When gaseous AlCl2(SH) (name: dichloro(sulfanyl)aluminium) is calculated with ωB97M-V//ωB97X-D3(BJ) (remark: not checked against measurements), the vertical ionization energy is 10.61 eV, the adiabatic ionization energy is 10.08 eV, the adiabatic electron affinity is 1.03 eV and the anion vertical detachment energy is 2.18 eV.
We ran r²SCAN+rVV10 on the etch step (*Ge)(*Si)SiF2 + HF(g) → (*Ge)SiF3 + *SiH (HF breaking the Si-Si back bond; once the site has reacted with 1 F2) on Si0.5Ge0.5(100)(2×1) with two F per dimer (one on each atom) (at the Si that starts bonded to F at 1.59, F at 1.59, Si at 2.34 and Ge at 2.38 Å, whose 2.34 Å bond breaks, 1.22 nm² cell) (remark: its k-points omit Γ, so the gap may be too wide; one random arrangement of the alloy) and found that its highest occupied level of the slab (before the step, relative to vacuum) is -7.05 eV and its lowest unoccupied level of the slab (before the step, relative to vacuum) is -5.57 eV.
When a free pair of neutral fluorine and lutetium atoms (lowest state found, referenced to the free atoms) is calculated with scalar-relativistic Hartree-Fock (remark: not checked against measurements), the interaction energy (0.2 Å apart) is 10037.8 eV, the interaction energy (0.25 Å apart) is 6129.6 eV, the interaction energy (0.3 Å apart) is 3971.3 eV, the interaction energy (0.35 Å apart) is 2642.9 eV, the interaction energy (0.4 Å apart) is 1810.1 eV and the interaction energy (0.45 Å apart) is 1279.4 eV.
When CaNi2Si (space group P63/mmc) (r2SCAN structure) is calculated with PBEsol + Boltzmann transport with a constant mean free path (remark: the same calculation in r2SCAN missed its lab check; so anisotropic that a polycrystal's value can lie far from the mean), the ordinary weak-field Hall coefficient at 295 K (negative if electron-like) (field along a) is -1.05 ×10⁻¹⁰ m³/C, the ordinary weak-field Hall coefficient at 295 K (negative if electron-like) (field along c) is 1.12 ×10⁻¹⁰ m³/C and the ordinary weak-field Hall coefficient at 295 K (negative if electron-like) (averaged over directions) is -0.324 ×10⁻¹⁰ m³/C.
We ran transition-state theory on rev-vdW-DF2//r²SCAN+rVV10 on the reaction Ru(tmm)(CO)2* + H2 → Ru(tmm)(CO)(H2)* + CO on AlN(0001), with NH2 on three in four of the top Al atoms and NH3 on the rest, carrying the product of Ru(tmm)(CO)3 → Ru(tmm)(CO)2* + CO (cell footprint 1.00 nm², gas pressure set to 10 Pa) (remark: not checked against measurements; the adsorbed and transition states count from slightly different forms of the surface; the polar slab has an unscreened field; the precursor's own reaction is doubtful; the reference surface relaxed to a lower form; with estimated vibrations) and found that its log10 of the net rate per site in s⁻¹, ignoring competing reactions (150 °C) is -21.4, its log10 of the net rate per site in s⁻¹, ignoring competing reactions (250 °C) is -16.5, its log10 of the net rate per site in s⁻¹, ignoring competing reactions (350 °C) is -13.2 and its log10 of the net rate per site in s⁻¹, ignoring competing reactions (450 °C) is -10.8.
When Al(CH3CH(CH2)CH3)2(Me-amd)* → Al(CH3CH(CH2)CH3)(Me-amd)* + CH3CH(CH2)CH3* on the Al/Ir-terminated IrAl(110) surface (Me-amd: N,N'-dimethylacetamidinate) is calculated with rev-vdW-DF2, the Al-C distance in the transition state (breaking bond) is 2.72 Å, the magnitude of the transition state's imaginary frequency (rigid slab) is 14 cm-1, the net Bader charge on the adsorbate in the transition state is 0.18 e and the zero-point correction to the forward barrier is 0.02 eV.
When interstitial N in zinc-blende GaAs (space group F-43m) (charge 0, spin 1/2, about C2v symmetry, nucleus: Ga with 4 As at 2.43 to 2.45 Å, 5.8 Å from the atom with the most spin, mean of 4 alike) is calculated with DD-PBE0 on HSE06 geometries, the net spin on the atom (in its Voronoi cell) is 0.009 electrons.
We ran HSE06 ΔSCF on r²SCAN+rVV10 geometries on a surface O atom (bonded to Si, and to Al of the adsorbate; 0.2 Å below the adsorbate-free surface's top heavy atom) beside reacted AlMe2(OiPr) (split into C4H10AlO (on O) and CH3 (on Si)) on amorphous SiO2 with 4.1 OH groups/nm² (θ = 0.69 nm⁻²) (remark: its lab check passed, but had no case like this; one small patch, and a learned potential made the glass; the surface is metastable, as it has a lower form; other products may be lower) and found that its core-level O 1s binding energy (from the vacuum level of the adsorbate-free surface, calibrated to one measured line) is 537.51 eV and its core-level O 1s binding-energy shift (relative to the substrate's own line) is -0.66 eV.
When interfacial Si at coincident Mo(001)/TiN(001) (solute coverage 1 atom per 0.79 nm², 8:9 coincidence cell, 45° rotation, TiN strained -0.7% and -0.7%) is calculated with r2SCAN meta-GGA (remark: this method missed its lab check; an idealized interface, with no sites tried inside the TiN), the Rice-Wang change in the work of separation per solute atom (negative if embrittling) (solute on the Mo fracture surface) is -0.09 eV and the change in the work of separation per area (solute on the Mo fracture surface) is -0.02 J/m².
We ran a collision-limit estimate on CCSD(T)//PBE0-D3(BJ) on the gas-phase reaction [Sc(NH2)3]2 → 2 Sc(NH2)3 (remark: not checked against measurements) and found that its log10 of an upper bound on the high-pressure rate constant in s⁻¹ (200 °C) is -12.6, its log10 of an upper bound on the high-pressure rate constant in s⁻¹ (300 °C) is -7.2 and its log10 of an upper bound on the high-pressure rate constant in s⁻¹ (400 °C) is -3.4.
We ran B2GP-PLYP-D3(BJ)//ωB97X-D3(BJ) on the gas-phase ion-pair formation e⁻ + nBu → nPr⁺ (rearranged) + CH2⁻ + e⁻ (parent molecule: butyl radical) (remark: not checked against measurements) and found that its thermochemical threshold energy at 0 K is 10.75 eV.
We ran ωB97M-V//ωB97X-D3(BJ) on VH4⁻(g) → VH3⁻(g) + H(g) (remark: not checked against measurements) and found that its dissociation energy at 0 K is 2.64 eV.
We ran transition-state theory on optB88-vdW//r²SCAN+rVV10 on the reaction HfCpCl3 → Hf(C5H5)Cl2* + Cl* (HfCpCl3 = trichloro(cyclopentadienyl)hafnium) at a full inhibitor layer of acetic acid (bound by AcOH → C2H3O2* + ½ H2; 7.6 per nm²) on clean ruthenium (0001) surface (cell footprint 1.57 nm², gas pressure set to 10 Pa) (remark: not checked against measurements; from a constrained structure, not a true saddle; the inhibitors move aside, over an unknown barrier; with estimated vibrations) and found that its log10 of the rate constant of the reaction from the adsorbed state in s⁻¹ (250 °C) is -40.1.
We ran PBE0-D3(BJ)//ωB97X-D3(BJ) on a ligand-exchange intermediate for HfF4(g) + AlH3(g) → HfHF3(g) + AlH2F(g) (2S+1 = 1, both reactant-side and product-side bonds present) (remark: not checked against measurements) and found that its enthalpy at 298 K relative to the separated reactants is -108.6 kJ/mol.
We ran ωB97M-V//ωB97X-D3(BJ) on gaseous HfClBr (name: bromochlorohafnium) (remark: not checked against measurements; spin-contaminated) and found that its vertical ionization energy is 8.24 eV, its adiabatic ionization energy is 7.62 eV, its vertical electron affinity is 1.22 eV, its adiabatic electron affinity is 1.30 eV and its anion vertical detachment energy is 1.43 eV.
We ran DFT (PBEsol) on H-doped Σ3 (112)[1-10] symmetric tilt grain boundary of fcc Cu (1 solute atom per 0.63 nm²) (remark: only its sign in r2SCAN was checked against measurements) and found that its Rice-Wang change in the work of separation per solute atom (negative if embrittling) (solute at its most stable site on either fracture surface) is -0.65 eV.